Calculated properties

ZnNi<sub>5</sub> in R32 | r²SCAN | density of states within about 0.2 eV of the Fermi energy: 1.266 states/eV per atom | spin polarization near E<sub>F</sub>: -71.66 % | highest spin magnetic moment among all atomic sites: 0.637 μ_B | relative energy E<sub>rel</sub> (reference: Cmmm structure): 37.73 meV/atom
YCuO<sub>3</sub> in R-3c, biaxially strained by -0.8% in the (0001) plane | MS-PBEl | density of states within about 0.2 eV of the Fermi energy: 0.218 states/eV per atom
Sb2O2Se in Immm, at 1.5 GPa | PBEsol | density of states within about 0.2 eV of the Fermi energy: 0.089 states/eV per atom
FePd<sub>2</sub>Al<sub>3</sub> in P4/mmm | MS0 (remark: doubtful: it relaxed to a cell whose proportions differ from the given one's by over 8%) | density of states within about 0.2 eV of the Fermi energy: 0.270 states/eV per atom
LiYbCd in P-6m2, -3% uniaxial deformation along [11-20] | rMS-RPBEl | density of states within about 0.2 eV of the Fermi energy: 0.671 states/eV per atom
Ag<sub>3</sub>SH<sub>2</sub> in Immm | r²SCAN | density of states within about 0.2 eV of the Fermi energy: 0.112 states/eV per atom
Ir<sub>2</sub>CoNiAl<sub>4</sub> in P4mm | HSE06 | density of states within about 0.2 eV of the Fermi energy: 0.161 states/eV per atom | spin polarization near E<sub>F</sub>: -4.61 % | highest spin magnetic moment among all atomic sites: 1.342 μ_B
Sc<sub>4</sub>CdCu<sub>2</sub>Zn in R-3m, +1.5% biaxial strain in (0001), no Poisson relaxation | r²SCAN | density of states within about 0.2 eV of the Fermi energy: 0.727 states/eV per atom | strain-induced change in total energy: 5.310 meV/atom | average in-plane stress (tensile positive): 2.924 GPa
hcp magnesium metal, biaxially strained by +3% in the (0001) plane | TPSS | density of states within about 0.2 eV of the Fermi energy: 0.402 states/eV per atom | ⟨v<sub>F</sub>⟩: 9.942 10⁵ m/s
hexagonal zirconium monoxide, at 5 gigapascals | HSE12s | density of states within about 0.2 eV of the Fermi energy: 0.019 states/eV per atom
Pb<sub>3</sub>SiSe in Imma | r²SCAN | density of states within about 0.2 eV of the Fermi energy: 0.331 states/eV per atom
Hf<sub>5</sub>Te<sub>4</sub> in I4/m, shear strain of +3% between the [001] and [100] directions | MS1 | density of states within about 0.2 eV of the Fermi energy: 0.537 states/eV per atom
2H-vanadium disulfide in P6<sub>3</sub>/mmc, shear strain of +1.2% between the [1-100] and [0001] directions | r2SCAN+rVV10 | density of states within about 0.2 eV of the Fermi energy: 0.177 states/eV per atom | spin polarization near E<sub>F</sub>: -47.93 % | highest spin magnetic moment among all atomic sites: 0.984 μ_B
Y<sub>2</sub>Co<sub>5</sub>As<sub>2</sub> in P4/mmm, lattice parameters set to Y<sub>2</sub>Co<sub>5</sub>P<sub>2</sub> values | HSE06 | density of states within about 0.2 eV of the Fermi energy: 0.186 states/eV per atom | spin polarization near E<sub>F</sub>: -5.06 % | highest spin magnetic moment among all atomic sites: 1.801 μ_B
Cr<sub>7</sub>Ge in Pm-3 | LDA (VWN) | density of states within about 0.2 eV of the Fermi energy: 0.969 states/eV per atom
A15 Nb<sub>3</sub>Ir | PBEsol | density of states within about 0.2 eV of the Fermi energy: 0.675 states/eV per atom